Calculated properties

## BiI3 in P6_3/mcm, hexagonal
r2SCAN+rVV10 results
crystal density: 5.54 g/cc
energy above the convex hull of competing phases: 40 meV/atom
E_coh: 2.20 eV atom⁻¹
expt.: BiI3 (R-3): density = 5.64 g/cm³ (293 K), cohesive energy = 1.62 eV per atom (heats of formation)

## CoAuSe2Br4 in Cc
r2SCAN+rVV10 results
heat of formation: -0.25 eV atom⁻¹

## ThMnNiSi2 in P42/mmc
r²SCAN results
average volume per atom: 16.6 Å³ per atom

## NaSbF6 in Fm-3m, cubic
HSE results
calculated direct gap E_g^dir: 7.78 eV
crystal density: 2.90 g/cc
energy above the convex hull of competing phases: -210 meV/atom

## α-TeO2
r2SCAN+U+rVV10 results
net magnetic moment μ: 0.00 μB per atom

## In2TeS in R3m, rhombohedral
r2SCAN+rVV10 results
shear elastic modulus: 13 GPa
Young's modulus (Y): 33 GPa

## K2Ag2TiS4 in P4_2/mcm, tetragonal
r²SCAN results
crystal density: 3.42 g/cc
energy above the convex hull of competing phases: -18 meV/atom
E_coh: 3.80 eV atom⁻¹

## KLaGeS4 in P2_1, monoclinic
HSE results
calculated direct gap E_g^dir: 3.55 eV
expt.: band gap = 3.4 eV (monoclinic)

## Ca2Ge in Pnma
r2SCAN+rVV10 results
calculated bandgap energy: 0.55 eV

## Ta3NbO8 in C2
r²SCAN results
bulk modulus B_0: 230 GPa

## RbHgCl3 in P4/mbm, tetragonal
r²SCAN results
average volume per atom: 28.9 Å³ per atom

## Cu3FeS4 in I-42m, tetragonal
GGA-PBE results
highest magnetic moment on any atom: 2.69 Bohr magnetons
net magnetization: 0.24 T
abs(P(E_F)): 61 %
min(E_non-FM) − E_FM: 45 meV per magnetic atom